When CsK4Cl5 (space group Immm) is calculated with mTASK (remark: doubtful), the hole mass (harmonic mean over directions) is 1.466 m_e.

When RbKH2 (space group R3m) is calculated with r2SCAN (remark: doubtful), the hole mass (harmonic mean over directions) is 1.184 m_e.

When BaSrBiBr (space group R-3m) is calculated with rev-vdW-DF2 (remark: doubtful), the hole mass (harmonic mean over directions) is 3.027 m_e.

We ran WC on Y2TeH4 (space group R-3m) and found that its hole mass (harmonic mean over directions) is 0.117 m_e.

We ran PBEsol on Ga2Ge2O7 (space group C2/m) and found that its hole mass (harmonic mean over directions) is 1.878 m_e, its shear modulus (Hill average) is 56.53 GPa, its Young's modulus (Hill average) is 151.3 GPa, its Poisson's ratio (Hill average) is 0.338 and its longitudinal speed of sound in a polycrystal is 6.624 km/s.

When Na2BaS2 (space group I4/mmm) is calculated with BEEF-vdW, the hole mass (harmonic mean over directions) is 0.771 m_e, the shear modulus (Hill average) is 9.13 GPa, the Young's modulus (Hill average) is 25.17 GPa, the elastic constant C11 is 73.98 GPa and the elastic constant C12 is 10.37 GPa.

We ran r2SCAN+D3(BJ) on CaMgSn2O6 (space group R3) (remark: doubtful) and found that its hole mass (harmonic mean over directions) is 3.070 m_e.

We ran rVV10 on LaBiO2I2 (space group P4mm) and found that its hole mass (harmonic mean over directions) is 0.737 m_e, its shear modulus (Hill average) is 19.37 GPa, its Young's modulus (Hill average) is 49.04 GPa, its elastic constant C11 is 98.57 GPa and its elastic constant C12 is 33.87 GPa.

When Na2Ag2TiS4 (space group C222) is calculated with r2SCAN, the hole mass (harmonic mean over directions) is 0.769 m_e.

When MgZn3STeSe2 (space group Pmm2) is calculated with GLLB-SC (remark: doubtful), the hole mass (harmonic mean over directions) is 0.601 m_e.

When HgBeC4N4S4 (space group I-4) is calculated with r2SCAN+SOC, the hole mass (harmonic mean over directions) is 2.794 m_e.

We ran r2SCAN on SnCd2Zn2Te5 (space group R3m) and found that its hole mass (harmonic mean over directions) is 0.568 m_e.

We ran r2SCAN+D3(BJ)-ATM on LaBiInS4Cl (space group Cm) and found that its hole mass (harmonic mean over directions) is 1.207 m_e.

When BeCd4S2Te3 (space group R3m) is calculated with r2SCAN, the hole mass (harmonic mean over directions) is 0.295 m_e.

We ran HSE06 on YSc2In3TeS5 (space group Cm) (remark: doubtful) and found that its hole mass (harmonic mean over directions) is 0.589 m_e.

When Mg5NiO6 (space group C2/m) is calculated with PBEsol (remark: doubtful), the hole mass (harmonic mean over directions) is 1.628 m_e.

We ran PBEsol on Na2YAgI6 (space group R3) and found that its hole mass (harmonic mean over directions) is 0.783 m_e, its shear modulus (Hill average) is 4.17 GPa, its Young's modulus (Hill average) is 11.13 GPa, its elastic constant C11 is 22.33 GPa, its elastic constant C12 is 11.90 GPa and its elastic constant C13 is 7.93 GPa.

We ran GAM on Al6PAs3Sb2 (space group P3m1) and found that its hole mass (harmonic mean over directions) is 0.253 m_e.

We ran LDA (VWN) on Cs2Sr2PBi (space group P4mm) and found that its hole mass (harmonic mean over directions) is 0.744 m_e.

We ran r2SCAN+D3(BJ)-ATM on BaTiP2S8 (space group P-3) and found that its hole mass (harmonic mean over directions) is 1.056 m_e.

We ran r2SCAN on Sb2SeSTe (space group Cc) (remark: doubtful) and found that its hole mass (harmonic mean over directions) is 0.863 m_e.

When MoSiGe (space group P3_212) is calculated with HISS, the hole mass (harmonic mean over directions) is 0.504 m_e and the energy of mixing from MoSi2 and MoGe2 in the P6222 structure is 29.28 meV/atom.

We ran mBJ on CuAgAl2S2Se2 (space group P1) and found that its hole mass (harmonic mean over directions) is 1.135 m_e.

We ran LDA on MgAl2Se4 (space group I-42m) and found that its hole mass (harmonic mean over directions) is 0.905 m_e.